DFT results

amorphous GaZnO_x (Ga/Zn = 2/1), Ga atom (bonded to 4 O; 4.00 Å from the defect) at interstitial H (charge +1; as a hydroxyl; nearest metals Ga at 2.3 Å, Zn at 2.6 Å, Zn at 2.6 Å, Ga at 3.0 Å and Zn at 3.3 Å); HSE06 on r²SCAN geometries (remark: such values missed their lab check; a learned potential made the glass); quadrupole coupling C_Q of ⁷¹Ga: -16.3 MHz
Si(111):OH (one OH bound to each first-layer Si), etch step (*Si)3Si(OH) + H2O(g) + H2O(g) → (*Si)2Si(OH)2 + *SiH + H2O(g) (H2O breaking the Si-Si back bond, with a second H2O as the proton's relay), 1.15 nm² supercell; r²SCAN+rVV10; length of the new Si-O bond in the product: 1.67 Å; length of the new Si-H bond in the product: 1.50 Å
freestanding anatase (I41/amd) TiO2 (101) slab with 6 cation layers, unpassivated slab, 2×1 in-plane supercell, 2 Dy in place of Ti and 1 missing O per 39 Å², dopants in the second cation plane; PBEsol on r²SCAN+rVV10 geometries (remark: not checked against measurements); solution energy (taking up bixbyite Dy2O3 and giving off rutile TiO2): 0.829 eV per Dy; change on doping in the vacuum-level step (face near the dopants minus far face): -0.42 eV
the reaction Ir(hfac)(CO)2* → Ir(CF3C(O)CC(CF3)O)(CO)2* + H* on Ir(111) precovered with 5.0 O per nm², 1.61 nm² cell, hfac: hexafluoroacetylacetonate; harmonic transition-state theory on optB88-vdW//rev-vdW-DF2 (remark: the same calculation in rev-vdW-DF2 missed its lab check on clean surfaces' barriers; the barrier may be far too high, as the path may not begin at the reactant's lowest pose; may be too fast, as any rise to the separated fragments isn't counted); log10 of the forward rate constant in s⁻¹ (200 °C): -1.2; log10 of the forward rate constant in s⁻¹ (300 °C): 1.2; log10 of the forward rate constant in s⁻¹ (400 °C): 3.0; log10 of the reaction probability per collision from the gas (300 °C, if the layer doesn't block it): 0.0
TiB2 (P6/mmm), Cr migration by the vacancy mechanism, on Ti's site, paired with a vacancy of Ti; r2SCAN (remark: not checked against measurements; activation energies built on it missed their lab check); migration barrier (within the (001) plane): 5.80 eV; upper bound on the migration barrier (in all three dimensions): 8.83 eV; top of the highest hop in which the guest moves (above the lowest guest-vacancy pair): 4.71 eV
Al2O3 on Si(001), Si atom (bonded to 1 H at 1.51 Å, 1 O at 1.67 Å and 2 Si at 2.35 to 2.37 Å; bonded to the added H; 0.5 Å into the Si from the interface) at an O vacancy with added 2 H (charge 0; 0.2 Å into the Si from the interface) in a stack; PBEsol ΔSCF on HSE06 geometries (remark: atoms' shifts narrowly missed their lab check; one small model of the interface; includes a wider rearrangement of the stack; the frozen core made Si's shifts 12% too large in test molecules); core-level Si 2p binding-energy shift (relative to the same atom without the defect): -1.10 eV; initial-state part of the Si 2p shift (relative to the same atom without the defect): -1.04 eV; final-state (screening) part of the Si 2p shift (relative to the same atom without the defect): -0.06 eV
Mo(PF3)5 on a tetragonal MoSi2(110) surface terminated by both Mo and Si atoms; RPBE//rev-vdW-DF2 (remark: the same calculation in rev-vdW-DF2 missed its lab check); formation energy (against Mo(s), HF(g), PH3(g) and H2(g)): -5.49 eV
4H-silicon carbide (P63mc, No. 186), Si-site Sc adjacent to C-site Cl, 4H polytype, charge -1, spin 1/2, on the hexagonal site of C and the quasi-cubic site of Si, about C1 symmetry, nucleus: Si with 4 C at 1.88 to 1.89 Å and 1 Si at 2.63 Å, 2.63 Å from the atom with the most spin; PBEsol on HSE06 geometries; net spin on the atom (in its Voronoi cell): 0.052 electrons
hydroxyl-terminated MgO(111) slab with 13.1 bridging OH per nm², modified by substituting F for 3.3 OH per nm², surface unit cell of 0.92 nm²; r²SCAN+rVV10 (remark: from a provisional projection); mean F-Mg ICOHP (added F bonded to 3 Mg): -1.27 eV; mean F-Mg bond order ICOBI (added F bonded to 3 Mg): 0.10
YAl3N4 (Cm), vanadium (V, which isn't a vacancy) on Al's site, an ordered alloy, on the 2a site with 4 N neighbours at a mean 1.95 Å; DD-RSH-CAM; distance from the V atom to its nearest neighbour, N (charge -1): 2.08 Å; displacement of the V atom from the lattice site (charge -1): 0.12 Å
reaction Rh(EtCp)(cod)* → Rh(cyclo[CH2CH2CHCHCH2CHCHCH])(EtCp)* + H* on Rh(211) precovered with 11.2 H per nm², 1.78 nm² cell, cod: 1,5-cyclooctadiene; harmonic transition-state theory on rev-vdW-DF2 (remark: this method missed its lab check on clean surfaces' barriers; the barrier may be too high, as the path starts above the reactants' lowest state; may be too fast, as any rise to the separated fragments isn't counted); log10 of the reaction probability per collision from the gas (300 °C, if the layer doesn't block it): 0.0
α-cristobalite SiO2(101) with 4.9 NH2 per nm², etch step (*O)3SiF + HCl(g) → (*O)2SiClF + *OH (HCl breaking the Si-O back bond), 1.63 nm² supercell; RPBE//r²SCAN+rVV10 (remark: not checked against measurements; a proton is already shared or passed in the adsorbed state; the surface is metastable, as it has a lower form); adsorption energy before reaction (negative if bound): -0.30 eV
β-Si3N4(0001) with 6.0 NH2 and 6.0 NH per nm², band of the twist of CH2 bonded to C and N (mixed with the rock of CH3 bonded to C; the lower in wavenumber of 2 such; one mode per cell) at the reacting site before the step N-Hf(NH2)(NEtMe)2* + NH3 → N-Hf(NH2)2(NEtMe)* + HNEtMe (earlier: Hf(NEtMe)4 binds at N-H and loses NEtMe as HNEtMe, then NH3 replaces the grafted group's NEtMe with NH2, releasing HNEtMe), 1.5 nm² cell; PBEsol (remark: such values missed their lab check in r2SCAN+rVV10); harmonic wavenumber: 1233 cm-1
amorphous phase of HfSiO4, reaction Si-O + HCl → Si-Cl + H-O of one molecule with one Si-O bond, minimum over the sampled bonds of this type; r²SCAN on r²SCAN+rVV10 geometries (remark: barely checked against measurements; a learned potential made the glass; probably about 0.2 eV too low, to judge by coupled cluster on molecules; the search is unsure in glasses with a metal; the molecule may have easier ways to react; may be too high, as the bonds picked for it gave no value; the attacked bond doesn't fully break); transition-state energy (relative to the free gas and the empty glass): 2.11 eV
the aqueous cleavage of the Si-O bond of Si(CH3)2F-OSiH3 (a cluster model of a low-k organosilicate) by water, 3 further explicit waters, in pure water, associative path; ωB97M-V/C-PCM//B3LYP-D4 (remark: this method missed its lab check; the change with temperature is unreliable); log10 of the Eyring rate per bond in s⁻¹ (80 °C, in pure water): -3.9; log10 of the Eyring rate per bond in s⁻¹ (160 °C, in pure water): -2.4
gas-phase ligand exchange Ir(acac)(cod) + SiH3N(CH3)2 → Ir(N(CH3)2)(cod) + SiH3OC(CH3)(CHC(CH3)(O)), acac: acetylacetonate, cod: 1,5-cyclooctadiene; PW6B95-D3(BJ)//ωB97X-D3(BJ) (remark: not checked against measurements); reaction enthalpy at 298 K: 162.9 kJ/mol
ordered AlSb0.5As0.5 (P-4m2, No. 115), Sb-site B, alloy with ordered site occupancies; r²SCAN+rVV10; Bader charge of the B atom (defect charge -1): -2.73 e; Bader charge of the B atom (defect charge -2): -2.98 e
a Si vacancy with added H near the interface of amorphous SiO2 on amorphous InGaZnO4, 1.8 Å into the amorphous SiO2 from interface 1; HSE06 (remark: one site in one model; one charge is only metastable; includes a wider rearrangement of the stack; a broken-symmetry spin state; this method missed its lab check); transition level above valence band of amorphous InGaZnO4 (+2/+1): -0.07 eV
alpha-quartz germania, Ge-site P adjacent to Ge-site Hf, charge +1, C1 symmetry, local vibrational mode: the 7th highest of 9, mostly of atoms other than the defect's P, in a phonon gap; r2SCAN; share of the mode's kinetic energy (on an O 1.53 Å from the defect's P): 0.30; share of the mode's kinetic energy (on an O 1.55 Å from the defect's P, the higher in share of 2 such): 0.17; share of the mode's kinetic energy (on an O 1.55 Å from the defect's P, the lower in share of 2 such): 0.15; share of the mode's kinetic energy (on an O 1.52 Å from the defect's P): 0.12; share of the mode's kinetic energy (on the defect's P): 0.08; share of the mode's kinetic energy (on a nearby Ge): 0.02
reaction O3* → O2* + O* on Ru(10-15) precovered with 2.2 TMM per nm², 1.35 nm² cell, tmm: trimethylenemethane; harmonic transition-state theory on RPBE//rev-vdW-DF2 (remark: the layer rearranges into a lower form than its reference; an adsorbed state may be short-lived; it may split as it lands; the layer has a lower arrangement that the search missed; the layer rearranges into a higher form than its reference, and a lower one may exist; the search may have missed a lower arrangement of the layer; the barrier may be far too high, as the top wasn't joined to the reactant; no saddle, as the path falls straight to the products; further bonds break past the saddle); log10 of the backward rate constant in s⁻¹ (300 °C, per site at unit coverages): -22.9
loss of one N atom from adsorbed CH2N to the surface, forming CH2* and N*, on Al-terminated NiAl(100); optB88-vdW//rev-vdW-DF2 (remark: the same calculation in rev-vdW-DF2 missed its lab check); activation barrier from the adsorbed reactant: 1.29 eV
gas-phase insertion pathway from W(CH3)6 + SiCl2 to W(SiCl2CH3)(CH3)5; PW6B95-D3(BJ)//ωB97X-D3(BJ) (remark: the same calculation in ωB97M-V missed its lab check on transition metals' reaction enthalpies); reaction enthalpy at 298 K: -230.2 kJ/mol
gallium(III) nitride, N-site P adjacent to Ga-site Li, ground-state configuration in each charge state; HSE06 (remark: not checked against measurements); lowest principal value of the elastic dipole (positive if it expands the crystal) (charge -1, Fermi level at the valence band top): 9.3 eV; middle principal value of the elastic dipole (positive if it expands the crystal) (charge -1, Fermi level at the valence band top): 17.2 eV; highest principal value of the elastic dipole (positive if it expands the crystal) (charge -1, Fermi level at the valence band top): 17.2 eV
Si–N scission reaction between F⁻ and a water-solvated silicon nitride cluster (SiF3-NHSiH3), plus 6 explicit H2O, etchant conc. 1 M, proceeding associatively; r²SCAN-D4/SMD//B3LYP-D4 (remark: this method missed its lab check); Gibbs energy of the third intermediate relative to the separated reactants (adduct, 25 °C): -19.7 kJ/mol; Gibbs energy of the fourth intermediate relative to the separated reactants (adduct, 25 °C): -63.7 kJ/mol; Gibbs energy of the fifth transition state relative to the separated reactants (Si-N breaks, 25 °C): -45.3 kJ/mol; Gibbs energy of the product complex relative to the separated reactants (25 °C): -57.0 kJ/mol
rutile TiO2 supercell (8 formula units) containing 1 oxygen vacancy and 2 Al substituting for Ti, lowest-energy arrangement considered, (101) film with in-plane lattice parameters fixed to those of RuO2, SG P1, axes as in ideal rutile; r²SCAN+rVV10 (remark: not checked against measurements; the film keeps a shear from its dopants' order; undoped rutile TiO2 comes out much too soft; includes local shifts around the defects); ionic polarization from formal charges: 11.8 μC/cm²
near-interface V_O in a Hf0.5Zr0.5O2/SiO2/Si(001) heterostructure, 1.1 Å into the amorphous Hf0.5Zr0.5O2 from interface 2, the first interface of SiO2 with Hf0.5Zr0.5O2, at a site bonded to 1 Hf + 2 Zr; HSE06 (remark: one site in one model; a metastable level; not converged with the cell's size; a lower structure may be missing; this method missed its lab check; includes rebonding); mass-weighted displacement ΔQ between the charge states (+2/+1): 10.8 amu^½ Å
tungsten semicarbide (P-31m, No. 162), vacancy-assisted Ge migration, on the W sublattice, in a pair with one W vacancy; RPBE on r²SCAN geometries (remark: not checked against measurements); solute-vacancy binding energy (positive if they attract): 1.33 eV
amorphous GaZnO_x (Ga/Zn = 1/1), Zn atom (with a share of the trapped electrons; neighbours O at 1.97, 1.99 and 2.05 Å; nearest metal Ga at 2.34 Å; 2.59 Å from the defect) at interstitial H (charge -1; as a hydroxyl; nearest metals Zn at 2.5 Å, Zn at 2.6 Å, Zn at 3.0 Å, Ga at 3.0 Å and Zn at 3.2 Å); r²SCAN ΔSCF (remark: not checked against measurements; a learned potential made the glass; metals trap two of the electrons; without the cell's charged background, about 0.2 eV higher per unit of positive charge); core-level Zn 2p binding-energy shift (relative to its element's mean in the defect-free film): -0.06 eV
tantalum(V) nitride (Cmcm, No. 63), Ta-site Ir, Wyckoff position 8f, coordinated by 6 N at 2.09 Å on average; HSE06; distance from the Ir atom to its nearest neighbour, N (charge +3): 1.96 Å; displacement of the Ir atom from the lattice site (charge +3): 0.10 Å; distance from the Ir atom to its nearest neighbour, N (charge +2): 1.97 Å; displacement of the Ir atom from the lattice site (charge +2): 0.26 Å; distance from the Ir atom to its nearest neighbour, N (charge 0): 1.84 Å; displacement of the Ir atom from the lattice site (charge 0): 0.16 Å
WSSe homobilayer stacked AbA AbA, atomic sequence Se-W-S-S-W-Se from the bottom, 8 GPa pressure applied perpendicular to the layers, first letter is the lowest site, anion sites in capitals; r²SCAN+rVV10 (remark: not checked against measurements); energy (enthalpy) relative to AbA BcB stacking: 328.14 meV per unit cell; interlayer spacing between the facing atomic planes: 3.150 Å
Ge–Si bond oxidation in GeH2(SiH3)-SiH3 (SiGe cluster model) by aqueous H2O2, with 6 extra water molecules treated explicitly, 1 mol L⁻¹ etchant, oxidation via a multistep mechanism; LC-ωPBE-D3(BJ)/SMD//B3LYP-D4 (remark: this method missed its lab check); Gibbs energy of the reactant complex relative to the separated reactants (25 °C): 26.7 kJ/mol; Gibbs energy of the first transition state relative to the separated reactants (Si-O forms, 25 °C): 96.0 kJ/mol; Gibbs energy of the first intermediate relative to the separated reactants (with the bond whole, 25 °C): 92.7 kJ/mol; Gibbs energy of the second transition state relative to the separated reactants (Ge-Si breaks, 25 °C): 148.1 kJ/mol; Gibbs energy of the second intermediate relative to the separated reactants (with the bond broken and nothing in its place, 25 °C): 119.0 kJ/mol; Gibbs energy of the third transition state relative to the separated reactants (Ge-O forms, O-O breaks and H transfer, 25 °C): 149.9 kJ/mol
a single Sb adatom at an A step (with a square microfacet) of Pd(111); r²SCAN+rVV10 (remark: the slab's magnetism may be an artefact); energy at the step's foot relative to the terrace: -0.995 eV